Q: What does rev-vdW-DF2 give for ring-closed C(CH2CH3)CH2CH2CH2CH adsorbed on the aluminum-terminated (10-11) face of Ni2Al3?
A: The ΔE_ZPE,ads is -0.04 eV, the sum of net atomic Bader charges over the adsorbate is -1.42 e, the Δφ on adsorption at 1.21 nm² per adsorbate is -0.03 eV and the highest harmonic vibrational frequency of the adsorbate is 3001 cm⁻¹.

Q: What does rev-vdW-DF2 give for cyclo[CH2CH2CH2CH2CH2CH2CHCH](ads) on Ir(100)?
A: The ΔE_ZPE,ads is -0.02 eV, the sum of net atomic Bader charges over the adsorbate is -0.02 e, the Δφ on adsorption at 1.19 nm² per adsorbate is -0.91 eV and the highest harmonic vibrational frequency of the adsorbate is 2973 cm⁻¹.

Q: What does rev-vdW-DF2 give for AlH2F* on Al-terminated NiAl(100)?
A: The ΔE_ZPE,ads is 0.06 eV, the sum of net atomic Bader charges over the adsorbate is -1.12 e, the Δφ on adsorption at 1.0 nm² per adsorbate is 0.74 eV and the highest harmonic vibrational frequency of the adsorbate is 1508 cm⁻¹.

Task: estimate the rev-vdW-DF2 result for CH2CCHC(CH2)OH adsorbed on Ni/Si-terminated NiSi(010) (axes b < a < c).
Answer: ΔE_ZPE,ads 0.08 eV, sum of net atomic Bader charges over the adsorbate -1.51 e, Δφ on adsorption at 1.16 nm² per adsorbate -0.77 eV and highest harmonic vibrational frequency of the adsorbate 3630 cm⁻¹